Calculated properties

* Mg2AuInSe4 in Cm, monoclinic: PET-MAD-S 1.6 (machine-learned potential) V/N 26.9 Å^3/atom
* YRhC2 in Amm2, orthorhombic, [010] axis strained by +2%, remaining dimensions unchanged: r2SCAN mean density of states in a window of roughly ±0.2 eV centred on EF 0.179 states/eV per atom, ΔE vs. the undeformed cell 5.711 meV per atom, uniaxial stress σ (positive in tension) 6.739 GPa